Task: estimate the r2SCAN result for Ca2MgAl2Se6 (P1) (remark: doubtful: the cell and its end members may not have kept one structure).
Answer: ΔE<sub>mix</sub> vs. R3 Mg<sub>3</sub>Al<sub>2</sub>Se<sub>6</sub> and R3 Ca<sub>3</sub>Al<sub>2</sub>Se<sub>6</sub> 27.51 meV per atom